Computed values

Within DFT-r2SCAN, V2GaC MAX phase ((0001) biaxial strain, ε = -1%) is found to have a V/N of 11.6 Å³ per atom.

the nickel silicide Ni5Si (P-62m, no. 189) (uniaxial [11-20] strain of +2.25%) was studied in DFT-r2SCAN, where its mean strain normal to the load axis equals -0.732 %.

Pt16BiP (C2/m) was studied in DFT-PBEsol, where its density equals 19.88 g/cm3, its mean nearest-neighbour distance equals 2.611 angstrom, its unit-cell parameter a equals 8.959 angstrom, its unit-cell parameter b equals 9.640 angstrom, its cell length c equals 6.994 angstrom and its angle between the a and c axes of the conventional cell equals 111.6 deg.

intermetallic SrCu (P63/mmc, no. 194) was studied in DFT-HSE06, where its heat of formation equals -0.09 eV/atom.

Within r²SCAN+D3(BJ), C17H15AsO4 (P1, no. 1) is found to have a density of 1.702 g/cm3, a mean nearest-neighbour distance of 1.155 angstrom, a unit-cell parameter a of 5.504 angstrom, a unit-cell parameter b of 7.763 angstrom, a cell length c of 8.478 angstrom and an As-site bond length averaged over the 2 nearest neighbours of 1.628 angstrom.

Within DFT-PBEsol, intermetallic FeNi4Zn3 (P4/mmm, no. 123) ((001)-plane biaxial strain: +2%, cell clamped out of plane) is found to have a net magnetization of 0.43 Bohr magnetons per atom.

Within DFT-PBEsol, intermetallic NiCu5 (Cmmm, no. 65) (2.5 GPa) is found to have a calculated band gap of 0.00 eV.

Within DFT-PBEsol, corundum-type Mg4Ta2O9 ((11-20) biaxial strain, ε = -2%) is found to have a CBM effective mass of 0.99 mₑ.